{"compound": "luzonite Ga3AlAs4", "space_group": "P-43m", "system": "vanadium (V, which isn't a vacancy) on Ga's site, an ordered alloy", "method": "DFT-r2SCAN", "nearest-neighbour V–As distance, charge state 0 [angstrom]": 2.47, "off-centre displacement of the V atom at charge 0 [angstrom]": 0.01, "nearest-neighbour V–As distance, charge state -1 [angstrom]": 2.49, "off-centre displacement of the V atom at charge -1 [angstrom]": 0.15}